DFT results

CoO$_8$P$_2$V (No. 11) by PBE+U → cell volume per atom 12 Å^3/atom